When the TaRh(101) surface (#123) (18.2 Å thick film) is calculated with LDA, the density of states within about 0.2 eV of the Fermi level is 0.773 states/eV per atom.
We ran MACE-MPA-0 (machine-learned potential) on the InAuNiSn(010) surface (#12) (6.2 Å thick film) and found that its surface energy is 0.79 J/m².